GaInAu2O4 [C2/m] by MACE-MPA-0 (machine-learned potential) -> bulk modulus B 112 GPa